Computed values

Sc4C2SbTe(11-20) surface in P-6m2, 8.6 Å slab | r2SCAN meta-GGA | surface energy 1.21 J m⁻²
MgLa2Co2(100) surface in P4/mbm, 10.9 Å slab | HSE06 hybrid DFT (remark: doubtful: it includes the strain energy of another functional's geometry) | surface energy 0.67 J m⁻²